DFT results

* La4GeTe2Se [P2/m]: r²SCAN+rVV10 unscreened plasma energy of free electrons 3.24 eV, least unscreened plasma energy over polarisations 2.91 eV, lowest plasmon 1.22 eV, width of clear window above plasmon 0.00 eV, sunlight absorbed by an opaque piece 64 %, daylight through a 10 nm film 55 %
* In3Au10 [P63/m]: DFT (r2SCAN) unscreened plasma energy of free electrons 7.08 eV, least unscreened plasma energy over polarisations 6.10 eV, plasmonic quality −ε1/ε2 at 633 nm 1.5, sunlight absorbed by an opaque piece 22 %, daylight through a 10 nm film 34 %, width of hyperbolic range 0.00 eV